Calculated properties

r²SCAN run on LaCoZr₂N₄ (Cmcm, #63) finished: mean Bader charge (La) = 1.80 e, mean Bader charge (Co) = 0.71 e, mean Bader charge (Zr) = 2.22 e, mean Bader charge (N) = -1.74 e
r2SCAN+rVV10 run on Rb₃TlBr₄ (I4/mmm, #139) finished: mean Bader charge (Rb) = 0.84 e, mean Bader charge (Tl) = 0.67 e, mean Bader charge (Br) = -0.79 e
r²SCAN run on BaSbO2F (Cmcm) finished: mean Bader charge (Ba) = 1.66 e, mean Bader charge (Sb) = 1.87 e, mean Bader charge (O) = -1.32 e, mean Bader charge (F) = -0.88 e
r2SCAN+rVV10 run on AuPSe (Pca21) finished: mean Bader charge (Au) = 0.00 e, mean Bader charge (P) = 0.23 e, mean Bader charge (Se) = -0.22 e
r²SCAN run on SrZnAl₃ (Cmcm, #63) finished: mean Bader charge (Sr) = 1.32 e, mean Bader charge (Zn) = -1.42 e, mean Bader charge (Al) = 0.03 e
r²SCAN run on Fe₃InSnS₂ (R3̄m, #166) finished: mean Bader charge (Fe) = 0.37 e, mean Bader charge (In) = 0.49 e, mean Bader charge (Sn) = 0.27 e, mean Bader charge (S) = -0.93 e
r²SCAN run on Sr8Co3N8 (C2/m) finished: mean Bader charge (Sr) = 1.44 e, mean Bader charge (Co) = 0.56 e, mean Bader charge (N) = -1.65 e
r²SCAN run on Mg3CuAu2 (Cmmm) finished: mean Bader charge (Mg) = 1.60 e, mean Bader charge (Cu) = -1.15 e, mean Bader charge (Au) = -1.82 e
r²SCAN run on Ni₃Ga₂Al₂ (R3̄m, #166) finished: mean Bader charge (Ni) = -1.38 e, mean Bader charge (Ga) = 0.21 e, mean Bader charge (Al) = 1.87 e
r²SCAN run on Ti₄Co₅Zn (P4/mmm, #123) finished: mean Bader charge (Ti) = 1.34 e, mean Bader charge (Co) = -1.07 e, mean Bader charge (Zn) = 0.01 e
r2SCAN+rVV10 run on BaGa2SiSe6 (P1) finished: mean Bader charge (Ba) = 1.55 e, mean Bader charge (Ga) = 1.06 e, mean Bader charge (Si) = 2.23 e, mean Bader charge (Se) = -0.98 e
r2SCAN+rVV10 run on Sn₆GeF₁₆ (C2/c, #15) finished: mean Bader charge (Sn) = 1.63 e, mean Bader charge (Ge) = 2.80 e, mean Bader charge (F) = -0.79 e
r²SCAN run on Ni₈Pt₃Ga (Cm, #8) finished: mean Bader charge (Ni) = 0.14 e, mean Bader charge (Pt) = -0.58 e, mean Bader charge (Ga) = 0.58 e
r2SCAN+rVV10 run on Rb2Ag2ZrSe2S2 (C2) finished: mean Bader charge (Rb) = 0.83 e, mean Bader charge (Ag) = 0.23 e, mean Bader charge (Zr) = 1.90 e, mean Bader charge (Se) = -0.96 e, mean Bader charge (S) = -1.04 e
r²SCAN run on TiRhGa (P6̄2m, #189) finished: mean Bader charge (Ti) = 1.43 e, mean Bader charge (Rh) = -1.38 e, mean Bader charge (Ga) = -0.05 e
r2SCAN+rVV10 run on Rb4CuAuP2 (C2/m) finished: mean Bader charge (Rb) = 0.73 e, mean Bader charge (Cu) = -0.03 e, mean Bader charge (Au) = -0.57 e, mean Bader charge (P) = -1.16 e